Q: What does r²SCAN give for the (11-2) surface of Co3Ni7 [C2/m] (remark: on (11−2), next to Co and Ni)?
A: The energy of dissociatively adsorbed H2 with adjacent fragments, using the r²SCAN functional is -1.15 eV.

Task: estimate the r²SCAN result for the (112) surface of LaMn2PN [Cmcm] (remark: on (112), next to La and Mn).
Answer: energy of dissociatively adsorbed H2 with adjacent fragments, using the r²SCAN functional -0.73 eV

Task: estimate the r²SCAN result for the (130) surface of MgPd2Si [Cmcm] (remark: on (130), next to Mg and Pd).
Answer: energy of dissociatively adsorbed H2 with adjacent fragments, using the r²SCAN functional -0.20 eV

Task: estimate the r²SCAN result for the (110) facet of cubic Nb3W5 intermetallic [Im-3m, no. 229] (remark: on the NbW3 side of (110), next to Nb and W).
Answer: energy of dissociatively adsorbed H2 with adjacent fragments, using the r²SCAN functional -1.90 eV

Q: What does r²SCAN give for orthorhombic tantalum iron germanide TaFeGe(101) surface [Pnma, no. 62] (remark: on (101), next to Fe and Ta)?
A: The energy of dissociatively adsorbed H2 with adjacent fragments, using the r²SCAN functional is -1.38 eV.

Q: What does r²SCAN give for monoclinic strontium molybdenum oxide SrMo5O8(011) surface [P21/c, no. 14] (remark: on (011), next to Mo and O)?
A: The energy of dissociatively adsorbed H2 with adjacent fragments, using the r²SCAN functional is -0.70 eV.

Q: What does r²SCAN give for the (100) facet of cubic MgZr3 intermetallic [Pm-3m, no. 221] (remark: on the Zr side of (100), next to Zr)?
A: The energy of dissociatively adsorbed H2 with adjacent fragments, using the r²SCAN functional is -1.99 eV.

Task: estimate the r²SCAN result for the (010) surface of orthorhombic CaVO3 [Pnma] (remark: on the CaO side of (010), next to Ca and O).
Answer: energy of dissociatively adsorbed H2 with adjacent fragments, using the r²SCAN functional -0.07 eV